DFT results

| Crystal | Symmetry | Case | Functional | Offset Δr(Cl) from the lattice site [Å] |
|---|---|---|---|---|
| cubic Cu (copper) | Fm$\bar{3}$m, No. 225 | interstitial-substitutional B-Cl pair (Cl on the Cu site), supercell of 108 sites, pair distance 3.97 Å, 1 shared host neighbour, B with 6 neighbouring Cu | DFT-r2SCAN | 0.22 |